First-principles data

ωB97M-V/C-PCM//B3LYP-D4 run on the aqueous cleavage of the Si-O bond of Si(NH2)(OH)2-OSiH3 (a cluster model of silicon oxynitride) by HF with H3PO4, 3 further explicit waters, etchant at 1 mol/L, its parts already together, associative path (remark: this method missed its lab check) finished: reactant-complex free energy at 25 °C, referenced to the free reactants = -3.4 kJ/mol, first transition-state free energy referenced to the reactants at infinite separation (silicon–fluorine bond formation, 25 °C) = 31.3 kJ/mol, free energy of the adduct intermediate relative to the isolated reactants at 25 °C = -14.5 kJ/mol, Gibbs free energy ΔG at 25 °C of the second transition state, involving cleavage of the Si–O bond and 2 hydrogen transfers, referenced to infinitely separated reactants = 20.7 kJ/mol, G_rel of the product complex (25 °C, reference: infinitely separated reactants) = 26.1 kJ/mol
TASK run on complex of one nitrogen vacancy and 2 hydrogen atoms near the interface of Al2O3 on GaN(0001), 6.2 Å into the GaN from interface 2, the N face, (000-1), of GaN against Al2O3 (remark: one site in one model; the same calculation in HSE06 missed its lab check) finished: energy of the +1/-1 transition level relative to the valence-band edge of GaN = 2.82 eV
r2SCAN+rVV10 run on amorphous As2Se3, reaction Se-Se + HCl → Se-Cl + H-Se of one molecule with one Se-Se bond, at one 2.35 Å bond picked as typical, with the attacked Se bonded to 1 Se and 1 As, and the leaving Se to 1 Se and 1 As at an angle of 103° to the bond, in the product (remark: a learned potential made the glass) finished: attacked selenium to leaving selenium distance = 3.39 Å, Se(attacked)–Cl(molecule) distance = 2.21 Å, Cl(molecule)–H(transferred) distance = 2.82 Å, distance between the leaving Se and the transferred H = 1.48 Å
LAK on r2SCAN geometries run on amorphous Ga-Zn oxide (Ga:Zn = 2:1), Ga atom (bonded to 5 O; 3.62 Å from the defect) at an O vacancy with one H 2.2 Å away (charge -1; as H on metal; the missing O was bonded to 2 Ga and 1 Zn; the metals nearest to the vacant site are Ga at 1.2 Å, Zn at 1.9 Å, Ga at 2.4 Å, Ga at 2.7 Å and Zn at 3.1 Å) (remark: such values missed their lab check; a learned potential made the glass; metals trap two of the electrons) finished: ⁷¹Ga quadrupole coupling C_Q (eQV_zz/h) = 12.1 MHz
CCSD(T)//ωB97X-D3(BJ) run on gas-phase dissociation SnMe3(NCO) → SnMe3 + NCO (remark: not checked against measurements) finished: BDE(0 K) = 4.28 eV
TASK on r2SCAN geometries run on C-doped GaAlAs2 (P-4m2, 3.12% of As sites substituted, 6.8×10²⁰ cm⁻³), ordered alloy, periodic array of neutral dopants, at the undoped r2SCAN lattice, no spin-orbit coupling (remark: the same calculation in HSE06 missed its lab check) finished: optical effective mass of holes m*_opt = 0.493 m0, unscreened plasma frequency = 1.38 eV
LAK on r2SCAN geometries run on a-GaZnO (Ga:Zn = 5:1), Zn atom (bonded to 4 O and 1 H; to 5 O without the defect; 2.02 Å from the defect) at interstitial H (charge -1; as H on metal; nearest metals Ga at 1.5 Å, Zn at 2.0 Å, Ga at 3.0 Å, Ga at 3.3 Å and Ga at 3.3 Å) (remark: such values missed their lab check; a learned potential made the glass; usually not the lowest form at this charge; includes a lasting rearrangement of the glass) finished: C_Q(⁶⁷Zn) = -18.9 MHz
LAK on r2SCAN geometries run on a-InGaZnO (In:Ga:Zn = 1:4:1), H atom (of a hydroxyl; nearest O at 0.981 and 1.80 Å; its O has Ga at 2.00 Å (which has 5 O), Zn at 2.00 Å (4 O), Zn at 2.12 Å (4 O)) at interstitial H (charge -1; as a hydroxyl; nearest metals Zn at 2.4 Å, Ga at 2.5 Å, Zn at 2.6 Å, Ga at 2.6 Å and In at 3.1 Å) (remark: such values missed their lab check, which had only other elements; a learned potential made the glass; metals trap two of the electrons, and in HSE06 such forms are almost never as stable as charge +1; includes a lasting rearrangement of the glass) finished: ²H quadrupole coupling constant C_Q = 0.236 MHz, asymmetry parameter of the nuclear quadrupole interaction = 0.01
r2SCAN run on bromellite (BeO), F dopant on an O site, net spin 0 μB at charge -1 and 1 μB at charge -2 (remark: one charge is never the lowest (negative U); one charge would lose its carrier to a band; from an extrapolated curve; such values missed their lab check) finished: Franck–Condon shift dFC in charge state -2, from the geometry of charge state -1 = 1.57 eV, S (q = -2, from the q = -1 geometry) = 22
G0W0@ωB97X-D3(BJ)//ωB97X-D3(BJ) run on gaseous WOF4, name: tetrafluorooxotungsten (remark: not checked against measurements) finished: binding energy of occupied level 7 counted down from the HOMO, degenerate levels counted once = 17.9 eV, binding energy of occupied level 8 counted down from the HOMO, degenerate levels counted once = 18.2 eV, binding energy of occupied level 9 counted down from the HOMO, degenerate levels counted once = 18.4 eV, binding energy of occupied level 10 counted down from the HOMO, degenerate levels counted once = 18.8 eV, binding energy of occupied level 11 counted down from the HOMO, degenerate levels counted once = 30.0 eV, binding energy of occupied level 12 counted down from the HOMO, degenerate levels counted once = 37.2 eV
r2SCAN run on wurtzite-phase ZnO in which sulfur occupies 8.33% of the anion positions, stress-free, Zn48O44S4 cell (remark: not checked against measurements) finished: ε⊥^S (static, E ⊥ c) = 9.03, ε33^S (static) = 9.99
PBEsol run on clean Ru(0001), band of the rock of CH3 bonded to N (mixed with the antisymmetric N-C stretch of CH3 bonded to N; the 3rd highest in wavenumber of 3 such; 2 modes per cell) at the reacting site after the step SiMe3* → SiMe2* + Me* (earlier: SiMe3(NMe2) dissociates at its bond to NMe2), 1.0 nm² cell (remark: such values missed their lab check in r2SCAN+rVV10; the product may have lower forms) finished: intensity-weighted band center in the harmonic approximation = 1013 cm^-1
PBE0-D3(BJ)//ωB97X-D3(BJ) run on pre-reaction complex of the gas-phase protolysis WCl5 + CH3C(O)OH → W(CH3C(O)O)Cl4 + HCl, doublet (remark: not checked against measurements; strong spin-orbit coupling is left out) finished: enthalpy change from the free reactants at 298 K = -93.1 kJ/mol
r2SCAN run on amorphous InGaZnO4, In atom (bonded to 6 O; 2.48 Å from the defect) at interstitial H (charge +1; as a hydroxyl; nearest metals In at 2.5 Å, Zn at 2.5 Å, Zn at 2.5 Å, Ga at 2.8 Å and Zn at 3.1 Å) (remark: such values missed their lab check, which had only other elements; a learned potential made the glass) finished: C_Q (e²qQ/h) of ¹¹⁵In = 257 MHz, asymmetry parameter of the nuclear quadrupole interaction = 0.66
LAK with a full core hole on r2SCAN geometries run on a-InGaZnO (In:Ga:Zn = 1:1:2), O atom (neighbours Zn at 1.89 Å (which has 4 O), Ga at 1.92 Å (4 O), Ga at 1.95 Å (4 O), Zn at 2.09 Å (4 O)), defect-free, quenched sample 6, 1 eV broadening, energy scale calibrated to ZnO's measured peak (remark: such values missed their lab check; a learned potential made the glass) finished: onset energy of the oxygen K-edge NEXAFS spectrum at the 0.25 Mb level = 532.99 eV, intensity-weighted mean energy of the O K-edge absorption (528–548 eV) = 538.77 eV, photon energy at the only peak of the oxygen K-edge X-ray absorption spectrum = 534.5 eV
PBEsol run on cubic Al3Sc (space group Pm-3m, No. 221), randomly distributed substitutional Cu on Al sites, 5.8 per 100 lattice sites, or 8% of the Al sites finished: typical nearest-neighbour Cu–Cu separation = 3.28 Å, typical shortest Cu–Sc distance for each Cu atom = 2.88 Å, typical shortest Cu–Al distance for each Cu atom = 2.74 Å, typical nearest-neighbour Sc–Sc separation = 4.03 Å, typical shortest Sc–Al distance for each Sc atom = 2.84 Å, typical nearest-neighbour Al–Al separation = 2.83 Å
HSE06 run on hexagonal La2O3 (space group P-3m1), Sr on La's site next to interstitial H, in its lowest form at each charge (remark: not checked against measurements) finished: defect relaxation volume for q = 0 = 6.0 Å3, slope of the defect formation energy versus biaxial strain in the (001) plane (tensile positive) for charge state 0 = -101 meV/%, lowest slope of formation energy vs. tensile strain among defect orientations, uniaxial stress along [100], charge 0 = -44 meV/%, highest slope of formation energy vs. tensile strain among defect orientations, uniaxial stress along [100], charge 0 = 1 meV/%
r2SCAN on HSE06 geometries run on β-Ga2O3, K dopant on a Ga site, charge -1, spin 1/2, on the Ga site with 6 O at a mean 2.00 Å, about C1 symmetry, nucleus: K with 7 O at 2.29 to 2.99 Å, part of the defect, 2.35 Å from the atom with the most spin (remark: this charge is never the stable one) finished: quadrupole coupling constant CQ of ³⁹K = 7.07 MHz, atomic spin population (Voronoi partitioning) = 0.025 electrons
G0W0@ωB97X-D3(BJ)//ωB97X-D3(BJ) run on gaseous ZrF(OH), name: fluoro(hydroxo)zirconium (remark: not checked against measurements; a ground state's spin is unsure) finished: binding energy of occupied level 1 counted down from the HOMO, degenerate levels counted once = 6.9 eV, binding energy of occupied level 2 counted down from the HOMO, degenerate levels counted once = 7.2 eV, binding energy of occupied level 3 counted down from the HOMO, degenerate levels counted once = 12.2 eV, binding energy of occupied level 4 counted down from the HOMO, degenerate levels counted once = 14.1 eV, binding energy of occupied level 5 counted down from the HOMO, degenerate levels counted once = 14.4 eV, binding energy of occupied level 6 counted down from the HOMO, degenerate levels counted once = 17.0 eV
HSE06 on r2SCAN geometries run on a-InGaZnO (In:Ga:Zn = 2:1:1), In atom (neighbours O at 2.11, 2.18, 2.22, 2.32 and 2.50 Å; H at 1.75 Å; nearest metal In at 3.17 Å; 1.75 Å from the defect) at interstitial H (charge -1; as H on metal; nearest metals In at 1.8 Å, In at 2.1 Å, In at 2.8 Å, Ga at 3.1 Å and In at 3.2 Å) (remark: such values missed their lab check, which had only other elements; a learned potential made the glass; usually not the lowest form at this charge) finished: C_Q (e²qQ/h) of ¹¹⁵In = -407 MHz, asymmetry parameter of the nuclear quadrupole interaction = 0.84
r2SCAN run on excess sulfur atom in a-Ta2N, in one cell, at the highest saddle of the easiest endless path, with nearby atoms Ta 2.25, Ta 2.34, Ta 2.38, Ta 2.44, Ta 2.53, Ta 2.78 Å away (remark: a learned potential made the glass; no mode is imaginary here, as the unstable one also moves the host) finished: lowest of the three normal-mode frequencies of sulfur in a rigid host = 185 cm^-1, partial-Hessian vibrational frequency (only the S atom displaced, middle of three modes) = 444 cm^-1, highest of the three normal-mode frequencies of sulfur in a rigid host = 515 cm^-1
ωB97M-V//ωB97X-D3(BJ) run on Rh(Me-amd)(CO)2 + Si2H6 → Rh(Me-amd)(SiH3)2(CO)2 oxidative addition in the gas phase, Me-amd: N,N'-dimethylacetamidinate finished: Eckart tunnelling factor κ at 100 °C for the highest TS = 1, Eckart tunnelling factor κ at 200 °C for the highest TS = 1, Eckart tunnelling factor κ at 300 °C for the highest TS = 1, Eckart tunnelling factor κ at 400 °C for the highest TS = 1
PBEsol run on bare InP(110) surface with no adsorbates, band of the torsion of CH3 bonded to N (mixed with the skeletal bend at N bonded to two C and In; skeletal bend at In bonded to N and three P; one mode per cell) at the reacting site after the step SiMe3(NMe2) → SiMe3* + NMe2*, 1.5 nm² cell (remark: the product may have lower forms) finished: ω_harm = 289 cm^-1
HSE06 run on Ga_Si near the SiO2/GaN polar-face interfaces, 2.0 Å into the amorphous SiO2 from interface 1, the Ga face, (0001), of GaN against SiO2, at a site bonded to 4 O (remark: one site in one model; this method missed its lab check) finished: energy of the 0/-1 transition level relative to the valence-band edge of GaN = 0.95 eV, (0/-1) charge transition level below the CBM of GaN = 2.26 eV, trap energy ET − EV for the 0/-1 transition, with respect to the a-SiO2 valence band = 2.00 eV, E_CBM(a-SiO2) − ε(0/-1) = 5.47 eV
PBEsol run on hexagonal BN, complex formed by an O dopant on a N site and an O dopant on a N site, at the measured lattice, charge 0, C1 symmetry, atom: the defect's O with the longer distance to its nearest B, with 2 B as neighbours finished: Einstein frequency along the stiffest axis (all other atoms fixed) = 940 cm^-1
HSE06 ΔSCF on r2SCAN+rVV10 geometries run on bare Ge(100), with buckled dimers (p(2×2)), surface Ge atom (bonded to 2 Ge, and to O of the adsorbate; 0.8 Å below the adsorbate-free surface's top heavy atom) beside adsorbed atomic O, coverage 0.78 per nm² (remark: a 3p hole stands in for the 3d one; a bond of the surface opens; less sure, as electrons probably drifted into a level that the hole pulls down) finished: Ge 3d5/2 BE (vs. E_vac of the adsorbate-free surface, one-point calibration to experiment) = 34.63 eV, binding energy offset of the germanium 3d5/2 photoemission peak from the substrate's own peak = 0.80 eV
LAK on r2SCAN geometries run on amorphous In-Zn oxide (In:Zn = 1:1), O atom (bonded to 3 In and 1 Zn at 2.08 to 2.19 Å), defect-free, quenched sample 7 (remark: such values missed their lab check; a learned potential made the glass) finished: electric quadrupole coupling constant C_Q of the O-17 nucleus = 3.12 MHz
HSE06 run on 4H-SiC (space group P63mc, No. 186), complex formed by a F dopant on a C site and a C antisite on the Si site, 4H polytype, charge +2, spin 1/2, on the hexagonal site of Si and the quasi-cubic site of C, about Cs symmetry, nucleus: Si with 4 C at 1.89 to 1.97 Å, 3.16 Å from the atom with the most spin finished: atomic spin population (Voronoi partitioning) = 0.036 electrons, s-projected spin magnetization within the atom's PAW sphere = 0.013 electrons, p-orbital spin population in the atom's PAW sphere = 0.015 electrons, Nd↑ − Nd↓ in the atom's PAW sphere = 0.001 electrons
transition-state theory on RPBE with r2SCAN+rVV10's prefactor run on isolated Al adatom on Ag(111) under 1.5% biaxial compressive strain (remark: not checked against measurements; only a scale, as the barrier is under 3 kT) finished: jump rate per path along the easiest diffusion direction at 25 °C = 3.8e+11 s⁻¹, jump rate per path along the easiest diffusion direction at 100 °C = 5.5e+11 s⁻¹, jump rate per path along the easiest diffusion direction at 250 °C = 8.5e+11 s⁻¹, jump rate per path along the easiest diffusion direction at 400 °C = 1.1e+12 s⁻¹
r2SCAN run on α-quartz SiO2 (space group P3221), Zr on Si's site next to interstitial O, in its lowest form at each charge (remark: the supercell may bias an open shell's anisotropy; not checked against measurements) finished: lowest principal elastic dipole moment at charge -1 and EF = Ev (positive sign: defect expands the lattice) = 2.4 eV, P2 (principal elastic dipole components ordered P1 ≤ P2 ≤ P3, positive = expansive), q = -1, EF = E_VBM = 8.6 eV, largest eigenvalue of the defect force-dipole tensor at charge -1, with the Fermi level at the valence band edge (positive when the defect expands the lattice) = 12.3 eV
PBEsol run on otherwise H-covered Si(001)-2×1, band of the Si-B stretch of BH2 bonded to two Si (one mode per cell) at the reacting site after the step BH3(g) → BH2* + H* (at neighbouring atoms of two dimers in one row (bare Si and bare Si)), 2.4 nm² cell (remark: not checked against measurements; the product may have lower forms) finished: IR intensity per cell with the field normal to the surface = 0.3 km/mol
RPBE run on Mo adatom on pseudomorphic 2 ML Pd/W(110) (remark: not checked against measurements; the adatom is metastable, as it's lower once it enters or rearranges the surface; it may sink or react before it hops; the added element's arrangement is assumed) finished: exchange diffusion barrier with a surface atom = 0.335 eV